adsorbate-free Cu(100) surface, ordered monolayer of the carboxylic acid C19H38O2 (R-COOH → RCOO* + ½ H2, R = octadecyl), 2-molecule cell, 4.51 molecules/nm²
functional: optB88-vdW on rev-vdW-DF2 geometries
remark: not checked against measurements
reaction energy per molecule (from the uncoated surface and the gas, negative if favourable): -3.14 eV

adsorbate-free Mo(110) surface, ordered monolayer of the phosphonic acid C10H6F17O3P (R-PO(OH)2 → RPO3* + H2, R = 1H,1H,2H,2H-perfluorodecyl), 1-molecule cell, 3.58 molecules/nm²
functional: BEEF-vdW on rev-vdW-DF2 geometries
remark: not checked against measurements
reaction energy per molecule (from the uncoated surface and the gas, negative if favourable): -3.76 eV
work function of the uncoated surface: 4.79 eV

bare rutile SnO2(110), ordered monolayer of the thiol C12H26S (R-SH → RS* + H*, R = dodecyl, H* on a surface anion), 2-molecule cell, 4.66 molecules/nm²
functional: r2SCAN+rVV10 on rev-vdW-DF2 geometries
remark: not checked against measurements; sensitive to the slab's thickness; the slab's gap closes, so charge may pass between its sides
reaction energy per molecule (from the uncoated surface and the gas, negative if favourable): -2.33 eV

adsorbate-free Au(111) surface, ordered monolayer of the phosphonic acid C10H6F17O3P (R-PO(OH)2 → RPO3H* + ½ H2, R = 1H,1H,2H,2H-perfluorodecyl), 1-molecule cell, 2.29 molecules/nm²
functional: rev-vdW-DF2
remark: not checked against measurements; without the herringbone reconstruction
reaction energy per molecule (from the uncoated surface and the gas, negative if favourable): -1.00 eV
reaction energy per area (from the uncoated surface and the gas, negative if favourable): -2.3 eV/nm²
work function of the uncoated surface: 5.48 eV

bare (111)-oriented Cu₂O surface, ordered monolayer of the sulfonic acid C18H38O3S (R-SO3H → RSO3* + H*, R = octadecyl, H* on a surface anion), 1-molecule cell, 3.23 molecules/nm²
functional: BEEF-vdW on rev-vdW-DF2 geometries
remark: not checked against measurements; a non-stoichiometric surface may be more stable; includes a rearrangement of the surface
reaction energy per molecule (from the uncoated surface and the gas, negative if favourable): -3.10 eV

bare Ru(0001), ordered monolayer of the thiol C12H10S (R-SH → RS* + ½ H2, R = biphenyl-4-yl), 3.97 molecules per nm², 2 per cell
functional: rev-vdW-DF2
remark: not checked against measurements
reaction energy per molecule (from the uncoated surface and the gas, negative if favourable): -2.83 eV
reaction energy per area (from the uncoated surface and the gas, negative if favourable): -11.2 eV/nm²
work function of the uncoated surface: 5.34 eV

bare α-Al2O3(0001), ordered monolayer of the thiol C10H5F17S (R-SH → RS* + H*, R = 1H,1H,2H,2H-perfluorodecyl, H* on a surface anion), 3.41 molecules per nm², 2 per cell
functional: r2SCAN+rVV10 on rev-vdW-DF2 geometries
remark: not checked against measurements
reaction energy per molecule (from the uncoated surface and the gas, negative if favourable): -2.52 eV

Si(111) with a full monolayer of atomic H in atop positions, ordered monolayer of the alkyne C6H10 (Si-H* + R-C≡CH → Si-CH=CHR*, R = butyl), 2-molecule cell, 5.21 molecules/nm²
functional: rev-vdW-DF2
remark: not checked against measurements
reaction energy per molecule (from the uncoated surface and the gas, negative if favourable): -2.06 eV
reaction energy per area (from the uncoated surface and the gas, negative if favourable): -10.7 eV/nm²

α-cristobalite SiO2(101) with 4.9 single silanols per nm², ordered monolayer of the silanetriol C8H20O3Si (O-H* + R-Si(OH)3 → O-Si(OH)2R* + H2O, R = octyl), 2.45 molecules per nm², 1 per cell
functional: BEEF-vdW on rev-vdW-DF2 geometries
remark: not checked against measurements; the silanes aren't cross-linked
reaction energy per molecule (from the uncoated surface and the gas, negative if favourable): -1.19 eV

bare m-HfO₂(1̄11) surface, ordered monolayer of the thiol C8H18S (R-SH → RS* + H*, R = octyl, H* on a surface anion), 1-molecule cell, 2.29 molecules/nm²
functional: BEEF-vdW on rev-vdW-DF2 geometries
remark: not checked against measurements
reaction energy per molecule (from the uncoated surface and the gas, negative if favourable): -1.53 eV

bare TiN(100), ordered monolayer of the carboxylic acid C7H6O2 (R-COOH → RCOO* + ½ H2, R = phenyl), 4.48 molecules per nm², 2 per cell
functional: optB88-vdW on rev-vdW-DF2 geometries
remark: not checked against measurements
reaction energy per molecule (from the uncoated surface and the gas, negative if favourable): -2.90 eV

bare m-WO₃(001) surface, ordered monolayer of the amine C18H39N (R-NH2 → RNH2*, R = octadecyl), 2-molecule cell, 3.69 molecules/nm²
functional: rev-vdW-DF2
remark: not checked against measurements
reaction energy per molecule (from the uncoated surface and the gas, negative if favourable): -2.98 eV
reaction energy per area (from the uncoated surface and the gas, negative if favourable): -11.0 eV/nm²

clean (101) facet of anatase-phase TiO₂, ordered monolayer of the amine C6H7N (R-NH2 → RNH2*, R = phenyl), 2-molecule cell, 3.45 molecules/nm²
functional: rev-vdW-DF2
remark: not checked against measurements
reaction energy per molecule (from the uncoated surface and the gas, negative if favourable): -1.35 eV
reaction energy per area (from the uncoated surface and the gas, negative if favourable): -4.6 eV/nm²

bare Ag(111), ordered monolayer of the thiol C12H10S (R-SH → RS* + ½ H2, R = biphenyl-4-yl), 3.47 molecules per nm², 1 per cell
functional: r2SCAN+rVV10 on rev-vdW-DF2 geometries
remark: not checked against measurements; without the metal adatoms that real thiolates bind
reaction energy per molecule (from the uncoated surface and the gas, negative if favourable): -1.63 eV

bare W(110), ordered monolayer of the carboxylic acid C13H26O2 (R-COOH → RCOO* + ½ H2, R = dodecyl), 3.54 molecules per nm², 1 per cell
functional: optB88-vdW on rev-vdW-DF2 geometries
remark: not checked against measurements; a carboxylate has bent over, and binds through its carbon too; a packing with broken molecules is lower, so the layer may not last
reaction energy per molecule (from the uncoated surface and the gas, negative if favourable): -3.63 eV

bare m-ZrO₂(1̄11) surface, ordered monolayer of the phosphonic acid C8H19O3P (R-PO(OH)2 → RPO3H* + H*, R = octyl, H* on a surface anion), 1-molecule cell, 2.25 molecules/nm²
functional: optB88-vdW on rev-vdW-DF2 geometries
remark: not checked against measurements; protons moved, so the layer isn't quite the equation's product
reaction energy per molecule (from the uncoated surface and the gas, negative if favourable): -4.17 eV